CaLa3 (Pm-3m)
functional: PBEsol
longitudinal acoustic velocity (polycrystalline average): 2.936 km s⁻¹
polycrystalline shear wave velocity: 1.670 km s⁻¹
Debye characteristic temperature from elastic data: 168.3 K

Cu3SbTe4 (P-43m)
functional: LDA
cell volume per atom: 23 Å³ per atom